Relaxed structures from a DFT study of Ca on Bi's site in BiSbTe3 (P2/m)

They can include metastable forms and reference structures, such as a clean host or a free molecule. Learned potentials proposed many of the starting structures, and made any amorphous part.

A periodic cell (Bi9CaSb10Te30, charge -1), relaxed in r2SCAN+rVV10:
50
Lattice="-7.5259 8.6777 0.0044 5.0161 4.3389 10.3884 2.5098 8.6777 -10.3928" pbc="T T T"
Sb 1.319 10.868 -8.352
Bi -2.548 13.055 -8.35
Te 0.11 8.67 -6.704
Te 0.066 13.024 -6.708
Te -3.823 15.173 -6.67
Te 3.726 10.866 -6.611
Te -1.221 6.508 -3.757
Te -1.234 10.841 -3.767
Te 2.414 8.688 -3.709
Te -5.128 13.01 -3.691
Te 2.41 13.035 -3.694
Te -1.204 15.175 -3.738
Sb 1.236 6.483 -2.004
Bi -2.518 8.673 -2.023
Sb -6.299 10.842 -2.004
Sb 1.244 10.842 -2.003
Bi -2.501 13.002 -2.037
Bi 5.015 13.001 -2.041
Sb 1.27 15.167 -1.971
Bi -2.511 17.323 -2.039
Te 0.025 4.33 -0.018
Te -3.794 6.516 -0.007
Te 0.001 8.675 -0.015
Te -3.75 10.848 -0.001
Te 3.743 10.843 -0.028
Te 0.014 13.026 -0.03
Te 7.505 12.997 -0.013
Te -3.76 15.177 -0.01
Te 3.768 15.185 -0.023
Te -0.009 17.358 -0.001
Ca -5.033 8.694 1.929
Sb -1.247 6.545 2.011
Bi 2.511 8.685 2.021
Sb -1.236 10.822 2.006
Sb 6.327 10.847 2.005
Bi 2.52 13.031 2.008
Sb -1.256 15.175 1.993
Bi 2.469 4.308 2.066
Te -2.397 8.683 3.63
Te 1.215 6.517 3.749
Te 5.091 8.635 3.683
Te 1.253 10.857 3.745
Te -2.422 12.97 3.691
Te 1.21 15.17 3.744
Te 3.797 6.508 6.624
Te -3.731 10.833 6.616
Te -0.059 8.689 6.706
Te -0.088 13.029 6.69
Bi 2.504 8.665 8.366
Sb -1.268 10.83 8.377

A periodic cell (Bi9CaSb10Te30, charge +1), relaxed in r2SCAN+rVV10:
50
Lattice="-7.5259 8.6777 0.0044 5.0161 4.3389 10.3884 2.5098 8.6777 -10.3928" pbc="T T T"
Bi -2.391 12.951 -8.509
Sb 1.251 10.734 -8.363
Te -0.096 8.672 -6.68
Te 0.111 12.98 -6.703
Te 3.599 10.073 -6.536
Te -3.894 15.898 -6.525
Te -1.169 6.493 -3.756
Te -1.198 10.874 -3.773
Te -1.206 15.243 -3.798
Te 2.403 12.983 -3.679
Te -5.116 13.086 -3.699
Te 2.313 8.701 -3.463
Bi -2.456 8.68 -2.088
Bi 5.077 12.942 -2.15
Bi -2.503 13.037 -2.108
Bi -2.465 17.392 -2.065
Sb -6.287 10.833 -2.03
Sb 1.2 15.191 -1.97
Sb 1.183 6.446 -1.868
Sb 1.199 10.893 -1.872
Te -3.711 6.429 -0.121
Te -3.692 10.906 -0.084
Te -0.002 4.223 0.016
Te -0.003 8.667 0.035
Te 3.755 10.898 0.029
Te -0.058 13.135 0.003
Te -0.007 17.374 0.043
Te 3.728 6.484 0.087
Te 3.732 15.207 0.058
Ca -4.833 8.661 1.604
Bi 2.612 4.406 1.901
Sb -1.163 6.501 2.046
Sb -1.241 10.831 2.038
Sb 6.207 10.983 2.048
Bi 2.364 13.011 2.037
Bi 2.495 8.742 2.084
Sb -1.185 15.269 2.055
Te -2.4 8.654 3.593
Te 5.123 8.739 3.731
Te -2.435 12.979 3.696
Te 1.258 6.467 3.758
Te 1.188 10.852 3.817
Te 1.222 15.275 3.779
Te 3.855 6.458 6.548
Te -3.722 10.801 6.567
Te -0.056 8.671 6.682
Te -0.067 12.994 6.669
Bi 2.562 8.612 8.269
Sb -1.169 10.821 8.379
Te 4.996 4.33 10.333

A periodic cell (Bi19CaSb20Te60, charge -1), relaxed in r2SCAN+rVV10:
100
Lattice="10.0357 4.3389 -10.3972 -2.5098 13.0166 10.3928 12.5419 4.3389 10.384" pbc="T T T"
Te 7.6 4.347 -6.678
Te 11.207 6.517 -6.636
Te 13.863 6.505 -3.758
Te 9.969 4.335 -3.695
Te 6.34 6.505 -3.749
Te 9.959 8.694 -3.678
Bi 5.029 4.335 -2.024
Sb 8.766 6.5 -1.985
Sb 16.312 6.513 -1.988
Bi 12.554 8.69 -2.032
Sb 8.773 10.835 -1.986
Te 0.003 0.001 0.003
Te 3.761 2.166 -0.002
Te 7.535 4.343 -0.013
Te 3.761 6.503 0.001
Te 11.295 6.506 -0.001
Te 7.522 8.67 0.011
Te 15.051 8.678 0.008
Te 11.29 10.845 0.006
Te 18.806 10.843 -0.016
Te 7.527 13.021 0.029
Te 15.05 13.001 -0.007
Te 11.287 15.182 -0.002
Ca 10.024 17.351 1.924
Bi 10.023 4.337 2.027
Sb 6.277 6.485 1.994
Sb 13.812 6.516 1.995
Bi 2.496 8.667 2.035
Bi 10.023 8.678 2.031
Bi 17.564 8.678 2.025
Sb 6.282 10.842 2.005
Sb 13.807 10.864 1.989
Sb 21.378 10.851 2.042
Bi 17.548 13.012 2.022
Sb 6.332 15.18 2.047
Sb 13.803 15.219 2.033
Bi 2.474 4.3 2.074
Bi 10 13.048 2.069
Te 5.079 4.322 3.704
Te 5.082 8.665 3.693
Te 12.61 8.683 3.691
Te 5.073 13.009 3.699
Te 12.607 13.033 3.704
Te 20.122 13.033 3.688
Te 12.632 17.355 3.673
Te 1.187 6.518 3.764
Te 8.71 6.502 3.755
Te 16.244 6.516 3.755
Te 8.711 10.836 3.761
Te 16.242 10.852 3.752
Te 8.702 15.177 3.763
Te 16.256 15.182 3.754
Te 3.829 6.506 6.642
Te 11.357 6.5 6.639
Te 3.827 10.84 6.647
Te 11.355 10.839 6.637
Te 3.828 15.176 6.642
Te 11.357 15.184 6.629
Te 18.881 15.181 6.643
Te 7.461 4.33 6.712
Te -0.074 8.675 6.719
Te 7.459 8.669 6.709
Te 14.982 8.671 6.702
Te 7.449 12.993 6.71
Te 14.985 13.012 6.702
Te 15.002 17.351 6.715
Bi 10.045 4.335 8.366
Sb 6.265 6.517 8.427
Sb 13.785 6.497 8.406
Bi 2.52 8.671 8.368
Bi 10.046 8.67 8.368
Sb -1.268 10.841 8.422
Sb 6.26 10.844 8.407
Sb 13.788 10.839 8.401
Bi 2.514 13.01 8.377
Bi 10.045 13.017 8.357
Bi 17.568 13.004 8.368
Sb 6.262 15.184 8.397
Sb 13.789 15.188 8.393
Bi 10.052 17.365 8.353
Bi 17.574 17.352 8.371
Te 12.544 8.677 10.393
Te 8.781 10.845 10.39
Te 5.019 13.013 10.397
Te 12.54 13.016 10.389
Te 8.78 15.183 10.391
Te 16.303 15.184 10.393
Te 12.537 17.353 10.393
Te 16.294 19.526 10.385
Sb 11.299 10.847 12.393
Bi 7.516 13.017 12.426
Sb 3.765 15.143 12.428
Sb 11.301 15.188 12.387
Bi 15.043 17.357 12.418
Te 10.101 13.021 14.085
Te 13.731 15.187 14.145
Te 10.099 17.359 14.083
Te 6.219 15.193 14.151
Te 8.85 15.177 17.038
Te 12.472 17.346 17.097

A periodic cell (Bi9CaSb10Te30, charge -1), relaxed in HSE06:
50
Lattice="-7.5259 8.6777 0.0044 5.0161 4.3389 10.3884 2.5098 8.6777 -10.3928" pbc="T T T"
Sb 1.316 10.884 -8.356
Bi -2.55 13.057 -8.362
Te 0.108 8.679 -6.739
Te 0.066 13.037 -6.736
Te -3.849 15.152 -6.694
Te 3.691 10.898 -6.647
Te -1.207 6.504 -3.721
Te 2.419 8.677 -3.675
Te -1.221 10.834 -3.73
Te -5.127 13.003 -3.651
Te 2.407 13.029 -3.66
Te -1.195 15.179 -3.711
Sb 1.229 6.477 -1.994
Bi -2.509 8.669 -2.011
Sb -6.301 10.838 -1.993
Sb 1.246 10.831 -1.993
Bi -2.489 13.001 -2.028
Bi 5.023 12.995 -2.03
Sb 1.265 15.156 -1.961
Bi -2.505 17.318 -2.025
Te 0.026 4.327 -0.023
Te -3.784 6.507 -0.012
Te -0.001 8.674 -0.016
Te -3.745 10.85 -0.005
Te 3.736 10.843 -0.033
Te 0.019 13.03 -0.036
Te 7.499 12.997 -0.01
Te -3.758 15.182 -0.012
Te 3.763 15.18 -0.032
Te -0.01 17.356 -0.001
Ca -5.033 8.692 1.915
Bi 2.461 4.315 2.049
Sb -1.24 6.557 2.006
Bi 2.504 8.689 2.008
Sb -1.237 10.827 2
Sb 6.332 10.856 1.995
Bi 2.512 13.033 1.996
Sb -1.25 15.183 1.985
Te 5.089 8.637 3.643
Te -2.371 8.687 3.615
Te 1.204 6.522 3.712
Te 1.24 10.86 3.707
Te -2.429 12.978 3.656
Te 1.198 15.174 3.707
Te 3.812 6.501 6.666
Te -0.062 8.687 6.742
Te -3.717 10.826 6.655
Te -0.087 13.019 6.728
Bi 2.508 8.66 8.372
Sb -1.271 10.825 8.39

A periodic cell (Bi9CaSb10Te30, net moment 1 μB), relaxed in HSE06:
50
Lattice="-7.5259 8.6777 0.0044 5.0161 4.3389 10.3884 2.5098 8.6777 -10.3928" pbc="T T T"
Bi -2.551 13.056 -8.35
Sb 1.308 10.897 -8.332
Te 0.11 8.68 -6.714
Te 0.065 13.043 -6.709
Te -3.856 15.146 -6.683
Te 3.687 10.893 -6.633
Te -1.217 10.843 -3.752
Te -1.193 6.511 -3.738
Te 2.424 8.675 -3.693
Te -5.13 12.993 -3.662
Te 2.408 13.027 -3.677
Te -1.19 15.185 -3.73
Sb 1.24 6.478 -2
Bi -2.496 8.674 -2.029
Sb -6.29 10.845 -1.984
Sb 1.258 10.83 -2.007
Bi -2.48 13.007 -2.047
Bi 5.033 13.003 -2.05
Sb 1.274 15.154 -1.967
Bi -2.495 17.321 -2.039
Te 0.033 4.322 -0.019
Te -3.783 6.504 -0.01
Te -0.002 8.667 -0.017
Te 3.731 10.842 -0.041
Te -3.735 10.859 -0.006
Te 0.023 13.034 -0.041
Te 7.488 12.991 -0.012
Te -3.752 15.186 -0.015
Te 3.759 15.181 -0.04
Te -0.01 17.351 0.002
Ca -5.037 8.695 1.911
Sb -1.238 6.576 2.029
Bi 2.509 8.69 2.011
Sb -1.237 10.842 2.03
Sb 6.329 10.871 2.003
Bi 2.508 13.037 2.007
Sb -1.25 15.199 1.986
Bi 2.464 4.317 2.06
Te -2.367 8.695 3.638
Te 1.205 6.517 3.734
Te 5.091 8.634 3.66
Te 1.243 10.856 3.73
Te -2.426 12.977 3.68
Te 1.191 15.168 3.726
Te -3.71 10.833 6.634
Te 3.825 6.512 6.651
Te -0.047 8.695 6.729
Te -0.088 13.023 6.713
Bi 2.518 8.665 8.367
Sb -1.258 10.834 8.372

A periodic cell (Bi9CaSb10Te30, charge +1), relaxed in HSE06:
50
Lattice="-7.5259 8.6777 0.0044 5.0161 4.3389 10.3884 2.5098 8.6777 -10.3928" pbc="T T T"
Bi -2.367 12.92 -8.534
Sb 1.243 10.724 -8.373
Te -0.107 8.672 -6.715
Te 0.123 12.974 -6.737
Te 3.555 10.056 -6.545
Te -3.945 15.939 -6.542
Te -1.198 15.251 -3.761
Te -1.16 6.497 -3.733
Te -1.188 10.867 -3.741
Te -5.131 13.066 -3.662
Te 2.389 12.989 -3.63
Te 2.325 8.696 -3.437
Bi -2.453 8.676 -2.079
Bi 5.082 12.934 -2.146
Bi -2.504 13.028 -2.107
Bi -2.454 17.393 -2.055
Sb -6.29 10.829 -2.013
Sb 1.189 15.187 -1.961
Sb 1.187 6.446 -1.873
Sb 1.21 10.881 -1.877
Te -3.721 6.423 -0.127
Te -3.684 10.914 -0.083
Te 0 4.22 0.005
Te 0 8.664 0.029
Te 3.751 10.892 0.028
Te -0.054 13.133 -0.005
Te 3.721 6.481 0.085
Te 3.73 15.209 0.057
Te -0.005 17.367 0.05
Ca -4.839 8.665 1.601
Bi 2.637 4.436 1.878
Sb -1.242 10.838 2.047
Sb 6.191 10.996 2.044
Bi 2.358 13.005 2.022
Sb -1.177 15.282 2.046
Sb -1.155 6.509 2.051
Bi 2.497 8.75 2.07
Te -2.389 8.657 3.573
Te 1.26 6.485 3.721
Te 5.121 8.742 3.708
Te -2.427 12.984 3.676
Te 1.22 15.257 3.74
Te 1.187 10.855 3.787
Te 3.864 6.45 6.572
Te -3.722 10.796 6.603
Te -0.053 8.687 6.717
Te -0.072 12.986 6.698
Bi 2.572 8.616 8.269
Sb -1.154 10.819 8.387
Te 4.987 4.337 10.337

A periodic cell (Bi9CaSb10Te30, charge -1), relaxed in DD-RSH-CAM:
50
Lattice="-7.5259 8.6777 0.0044 5.0161 4.3389 10.3884 2.5098 8.6777 -10.3928" pbc="T T T"
Sb 1.32 10.879 -8.353
Bi -2.548 13.057 -8.352
Te 0.108 8.676 -6.712
Te 0.066 13.031 -6.709
Te -3.837 15.162 -6.671
Te 3.707 10.885 -6.619
Te -1.211 6.504 -3.754
Te -1.225 10.835 -3.763
Te 2.417 8.679 -3.702
Te -5.128 13.006 -3.678
Te 2.406 13.032 -3.687
Te -1.198 15.177 -3.74
Sb 1.229 6.479 -1.998
Bi -2.511 8.669 -2.021
Sb -6.302 10.841 -1.998
Sb 1.244 10.835 -1.998
Bi -2.493 13.001 -2.037
Bi 5.02 12.997 -2.039
Sb 1.264 15.161 -1.965
Bi -2.506 17.319 -2.035
Te 0.025 4.329 -0.022
Te -3.789 6.511 -0.009
Te -0.001 8.674 -0.015
Te -3.748 10.847 -0.004
Te 3.739 10.843 -0.03
Te 0.018 13.028 -0.034
Te 7.504 12.997 -0.009
Te -3.759 15.18 -0.011
Te 3.764 15.184 -0.029
Te -0.009 17.356 0
Ca -5.033 8.692 1.925
Sb -1.24 6.552 2.01
Bi 2.505 8.688 2.018
Sb -1.235 10.826 2.003
Sb 6.333 10.853 2
Bi 2.514 13.033 2.006
Sb -1.249 15.18 1.988
Bi 2.464 4.314 2.06
Te -2.384 8.686 3.63
Te 1.209 6.523 3.746
Te 5.091 8.636 3.67
Te 1.245 10.859 3.739
Te -2.427 12.975 3.684
Te 1.203 15.175 3.74
Te 3.806 6.503 6.634
Te -3.723 10.827 6.621
Te -0.062 8.688 6.716
Te -0.089 13.024 6.701
Bi 2.507 8.662 8.364
Sb -1.271 10.827 8.385

A periodic cell (Bi9CaSb10Te30, net moment 1 μB), relaxed in DD-RSH-CAM:
50
Lattice="-7.5259 8.6777 0.0044 5.0161 4.3389 10.3884 2.5098 8.6777 -10.3928" pbc="T T T"
Sb 1.312 10.892 -8.328
Bi -2.549 13.055 -8.342
Te 0.109 8.676 -6.69
Te 0.063 13.038 -6.686
Te -3.843 15.155 -6.661
Te 3.705 10.88 -6.608
Te -1.199 6.511 -3.769
Te -1.222 10.844 -3.782
Te -1.194 15.184 -3.758
Te 2.424 8.677 -3.717
Te -5.13 12.996 -3.687
Te 2.409 13.03 -3.702
Bi -2.484 13.007 -2.055
Bi 5.03 13.005 -2.059
Sb 1.24 6.48 -2.004
Bi -2.498 8.674 -2.038
Sb -6.292 10.848 -1.99
Sb 1.256 10.834 -2.013
Sb 1.273 15.158 -1.972
Bi -2.496 17.323 -2.047
Te 0.032 4.324 -0.018
Te -3.788 6.508 -0.007
Te -0.002 8.668 -0.016
Te 3.734 10.841 -0.039
Te -3.738 10.855 -0.004
Te 0.021 13.031 -0.039
Te 7.492 12.991 -0.013
Te -3.753 15.184 -0.013
Te 3.76 15.184 -0.037
Te -0.009 17.352 0.003
Ca -5.037 8.694 1.92
Sb -1.238 6.572 2.034
Bi 2.509 8.689 2.021
Sb -1.235 10.84 2.034
Sb 6.331 10.868 2.009
Bi 2.51 13.037 2.017
Sb -1.248 15.196 1.99
Bi 2.466 4.316 2.07
Te 5.091 8.634 3.684
Te -2.382 8.693 3.654
Te -2.427 12.976 3.705
Te 1.211 6.518 3.766
Te 1.249 10.855 3.761
Te 1.197 15.168 3.756
Te 3.818 6.514 6.622
Te -3.718 10.833 6.602
Te -0.044 8.695 6.705
Te -0.088 13.028 6.689
Bi 2.517 8.668 8.361
Sb -1.259 10.836 8.367

A periodic cell (Bi9CaSb10Te30, charge +1), relaxed in DD-RSH-CAM:
50
Lattice="-7.5259 8.6777 0.0044 5.0161 4.3389 10.3884 2.5098 8.6777 -10.3928" pbc="T T T"
Bi -2.378 12.94 -8.514
Sb 1.247 10.731 -8.367
Te -0.094 8.67 -6.691
Te 0.12 12.976 -6.714
Te 3.575 10.058 -6.531
Te -3.917 15.921 -6.519
Te -1.165 6.495 -3.755
Te -1.195 10.871 -3.769
Te -1.203 15.25 -3.791
Te 2.388 12.984 -3.656
Te -5.132 13.076 -3.688
Te 2.317 8.701 -3.461
Bi 5.076 12.94 -2.157
Bi -2.458 8.677 -2.092
Bi -2.506 13.036 -2.117
Bi -2.463 17.388 -2.065
Sb -6.289 10.83 -2.023
Sb 1.194 15.191 -1.968
Sb 1.188 6.449 -1.873
Sb 1.204 10.883 -1.876
Te -3.717 6.425 -0.129
Te -3.685 10.912 -0.085
Te -0.002 4.224 0.008
Te -0.002 8.665 0.033
Te 3.754 10.895 0.028
Te -0.056 13.132 -0.001
Te -0.006 17.367 0.047
Te 3.723 6.482 0.088
Te 3.731 15.208 0.06
Ca -4.835 8.661 1.606
Bi 2.625 4.419 1.897
Sb 6.203 10.989 2.05
Bi 2.367 13.01 2.037
Sb -1.159 6.505 2.055
Bi 2.5 8.745 2.083
Sb -1.241 10.836 2.051
Sb -1.182 15.274 2.054
Te -2.398 8.655 3.589
Te 5.127 8.74 3.732
Te -2.432 12.98 3.7
Te 1.264 6.477 3.751
Te 1.191 10.853 3.815
Te 1.224 15.265 3.77
Te 3.861 6.455 6.541
Te -3.722 10.795 6.576
Te -0.056 8.684 6.693
Te -0.077 12.993 6.671
Bi 2.565 8.61 8.261
Sb -1.163 10.822 8.379
Te 4.992 4.336 10.334
